* magnesium sulfide/zinc selenide heterojunction (substrate: ZnSe(110)): HSE06 + spin-orbit coupling band offset CBM(ZnSe) − CBM(MgS) -0.594 eV, band offset VBM(MgS) − VBM(ZnSe) -1.62 eV, calculated band gap E_g of MgS 4.54 eV, calculated band gap E_g of ZnSe 2.32 eV
* titanium nitride (100)/KErS2(10-14) junction: r²SCAN+rVV10 (remark: this method failed a lab check: work of separation) W_sep 0.711 J m-2